Calculated properties

Compound & Symmetry & System & Method & Remark & Pair binding energy (energy cost of separating the pair) for $\mathrm{Al_{Hf}}^{×}$ + $\mathrm{Sr_{Hf}}^{×}$ ⇌ ($\mathrm{Al_{Hf}}$–$\mathrm{Sr_{Hf}}$)$^{×}$ [eV] \\
\hline
monoclinic HfO2 & P21/c & Al on Hf's site next to Sr on Hf's site & hybrid DFT (HSE06) & the host may rearrange around Al_Hf–Sr_Hf(0); the host may rearrange around Sr_Hf(0) & 1.59 \\